compound, space group, functional, net moment [μB per atom]
K2FeMo2O8·2H2O, P-1, r2SCAN+U, 0.21
Sc4TiPd5, P4/mmm, DFT-r2SCAN, 0.10